Calculated properties

r2SCAN+U gives Li2Cr3SbO8 (P4332) (remark: the magnetic order is undecided) a highest magnetic moment on any atom of 2.41 μ_B, a volume magnetization μ0M of 0.24 T and a lowest energy among non-FM spin configurations, referenced to FM of -16 meV per magnetic atom.

r²SCAN gives Pr10Si6O20(CN2)N4 (P-1) a formation energy per atom of -2.96 eV per atom.

r²SCAN gives orthorhombic HfTi3As2 (Pmn2_1) a computed band gap of 0.00 eV.

r²SCAN predicts that hexagonal Cs15Mn2O3 (P-6) has a net magnetic moment μ of 0.00 Bohr magnetons per atom.

PBE+U gives orthorhombic SrMn2O4 (Ama2) a computed smallest direct gap of 1.14 eV.

r2SCAN+U predicts that monoclinic CuCrO(PO4) (C2/c) has a density of 4.47 g/cm^3.

PET-OMATPES, in a cluster expansion on structures that the potential relaxed and DFT didn't predicts that trigonal Ti2TaCo6Ge3 (P-3m1) (pair: Co Ti) has an antisite fraction at 1000 K from an MLIP-based cluster expansion of 0.0 % and an ordering energy from an MLIP-based cluster expansion of 280 meV atom⁻¹.

r²SCAN gives cubic Ba2YbWO6 (Fm-3m) a formation energy per atom of -3.09 eV per atom.

HSE06 gives La2LuCl9 (P63/m) a computed smallest direct gap of 5.67 eV, a density of 4.14 g/cm^3 and an E_compound − E_competing phases of 52 meV atom⁻¹.

r²SCAN gives ScHfB (P-3m1) a density of 7.65 g/cm^3, an E_compound − E_competing phases of 64 meV atom⁻¹ and a cohesive energy per atom of 6.00 eV per atom.

r2SCAN+U gives Cr2ZrO8 (P-3m1) a formation energy per atom of -2.19 eV per atom.

r2SCAN+U gives orthorhombic FeO (Cmcm) a net magnetic moment μ of 0.00 Bohr magnetons per atom.

HSE06 predicts that orthorhombic BaSrAuCl2F3 (Cmme) has a computed band gap of 3.37 eV.

r²SCAN gives tetragonal La2Mn2GaGe3 (I-4m2) a mean atomic volume of 21.0 Å3/atom.

HSEsol predicts that cubic MoSCl (F-43m) has a computed smallest direct gap of 1.82 eV, a density of 4.91 g/cm^3 and an E_compound − E_competing phases of 4 meV atom⁻¹.

GGA-PBE gives orthorhombic Bi2TeO6 (Cmce) a formation energy per atom of -1.11 eV per atom.